Computed values

BaPt2InSn (#2), neutral Sn on the In site, 30-atom host supercell, chemical potentials taken from the elemental phases | DFT (PBEsol) | defect formation energy: -0.38 eV
Hf3PtCu2Zn3 (P31m), neutral C interstitial, 27-atom cell, from the pure elements | r2SCAN+D3(BJ) (remark: doubtful: it includes the strain energy of another functional's geometry) | defect formation energy: -0.04 eV
Ti2Cr2C3N (#166), neutral C vacancy (next to 6 Cr), 32-atom host supercell, chemical potentials taken from the elemental phases | HSE06 hybrid DFT (remark: doubtful: it includes the strain energy of another functional's geometry) | defect formation energy: -7.48 eV
HfSnO4 (#119), neutral Sn vacancy, 30-atom host supercell, chemical potentials taken from the elemental phases | SCAN (remark: doubtful: it includes the strain energy of another functional's geometry) | defect formation energy: 11.96 eV
MgV2HfO6 (#146), neutral vanadium vacancy (site 1 of 2), 40-atom host supercell, chemical potentials taken from the elemental phases | r2SCAN+D3(BJ)-ATM | defect formation energy: 3.05 eV
La8GeSe7 (#139), neutral interstitial H atom, 32-atom host supercell, chemical potentials taken from the elemental phases | r2SCAN+SOC (remark: doubtful: it includes the strain energy of another functional's geometry) | defect formation energy: -0.09 eV
ordered ZnS0.25Se0.75 (#8), neutral S vacancy, 32-atom host supercell, chemical potentials taken from the elemental phases | DFT-LDA (remark: doubtful: it includes the strain energy of another functional's geometry) | defect formation energy: 4.40 eV
Hf5S8Se2 (P3m1), neutral Se vacancy (site 2 of 2), 45-atom cell, from the pure elements | r2SCAN+D3(BJ)-ATM | defect formation energy: 3.86 eV
thallium(I) orthoborate (Tl3BO3) (#176), neutral B vacancy, 28-atom host supercell, chemical potentials taken from the elemental phases | r2SCAN+rVV10 (remark: doubtful: it includes the strain energy of another functional's geometry) | defect formation energy: 9.16 eV
KLi2F3 (#139), neutral F vacancy (4-fold site), 54-atom host supercell, chemical potentials taken from the elemental phases | mBEEF (remark: doubtful: it includes the strain energy of another functional's geometry) | defect formation energy: 7.23 eV
Ga3Al2As4Sb (#8), neutral Ga vacancy (site 2 of 3), 30-atom host supercell, chemical potentials taken from the elemental phases | DFT (PBEsol) | defect formation energy: 3.23 eV
ordered Mg0.25Zn0.75O (#11), neutral O vacancy (next to 6 Zn), 32-atom host supercell, chemical potentials taken from the elemental phases | MACE-MPA-0 (machine-learned potential) | defect formation energy: 4.54 eV
MgAuF5 (#2), neutral F vacancy (site 2 of 3), 28-atom host supercell, chemical potentials taken from the elemental phases | WC (remark: doubtful: it includes the strain energy of another functional's geometry) | defect formation energy: 3.03 eV
La8P3Se5 (#166), neutral Se vacancy (site 1 of 3), 32-atom host supercell, chemical potentials taken from the elemental phases | r2SCAN+SOC (remark: doubtful: it includes the strain energy of another functional's geometry) | defect formation energy: 5.14 eV
LaIr2Al3 (#191), neutral Al on the Ir site, 36-atom host supercell, chemical potentials taken from the elemental phases | PET-OMat-S (machine-learned potential) | defect formation energy: 1.11 eV
Zr2Ir3PtSi4 (#115), neutral Pt on the Ir site (5-fold site), 30-atom host supercell, chemical potentials taken from the elemental phases | HSE06 hybrid DFT (remark: doubtful: it includes the strain energy of another functional's geometry) | defect formation energy: -0.11 eV